Computed values

r2SCAN+D3(BJ) gives a 2D sheet of monoclinic gallium(II) telluride (2 monolayers) an electron affinity of 3.50 eV.
HISS gives the (010) surface of PtGeTe (space group Pca21) (12.6 Å film) an ionization potential of 5.45 eV.
DFT-r2SCAN gives a (1 1 1) slab of Cu3Au-type Pt3Sn (d_slab = 9.3 Å) a density of states within about 0.2 eV of the Fermi level of 0.787 states/eV per atom.
DFT-PBEsol gives a (0 1 0) slab of Ag2ZnIn2S5 (space group Cm) (d_slab = 7.9 Å) a surface energy of 0.42 J/m².
N12 predicts that Ta2AgPd3Cu2 (space group I4/mmm) has a density of states within about 0.4 eV of the Fermi level of 0.539 states/eV per atom.
r2SCAN+SOC gives SrRuPF (space group P4/nmm) (remark: doubtful: it includes the strain energy of another functional's geometry) an energy of formation of -2.27 eV per atom.
MACE-MPA-0 (machine-learned potential) predicts that BeCu3S4 (space group P-43m) has an energy of formation of -0.37 eV per atom.
HSEsol gives a neutral As vacancy (site 6 of 6) in Ga3Al5As8 (space group Cm) (32-atom cell) (remark: doubtful) a net spin moment of the cell of 0.500 μB and a largest spin moment on one atom of 0.051 μB.
TM gives NaLi2Nb3Rh3In3 (space group Imm2) (remark: doubtful) a hole mass (harmonic mean over directions) of 0.342 m_e.
DFT-HSE06 gives TiFe3Al2 (space group P4/mmm) a density of states within about 0.4 eV of the Fermi level of 0.216 states/eV per atom, a spin polarisation near the Fermi level of -27.96 % and a largest spin moment on one atom of 2.408 μB.
DFT-HSE06 gives A-lanthana (remark: doubtful) a hole mass (harmonic mean over directions) of 1.616 m_e.
rVV10 predicts that a neutral In vacancy defect (Vac_In) (site 2 of 4) in In4Ga2Se5S (space group P3m1) (36-atom cell, μi = μi(pure element)) has a defect formation energy of 2.13 eV.
DFT-r2SCAN predicts that substitutional Br on the Se site (Br_Se) (site 1 of 3) in Sc4SSe5 (space group C2/m) (1 of 15 replaced) has a density of states within about 0.4 eV of the Fermi level of 0.083 states/eV per atom.
r2SCANh gives substitutional S on the O site (S_O) (next to 3 Cd and 1 Zn) in Cd2ZnO3 (space group Imm2) (16.7% S-doped) (remark: doubtful: differences from other cells or methods may come from unequal k-meshes, smearings or other settings) a theoretical widest gap near the Fermi level of 1.103 eV and a theoretical gap between filled and empty levels of 1.103 eV.
DFT-r2SCAN gives Mg2STe (space group R3m) a theoretical smallest direct gap of 2.093 eV.
HISS predicts that silicon dioxide (SiO2) (space group Ibam) has a theoretical widest gap near the Fermi level of 8.645 eV and a theoretical gap between filled and empty levels of 8.645 eV. In experiments on SiO2 (amorphous), the band gap is 9.3 eV (photoconductivity).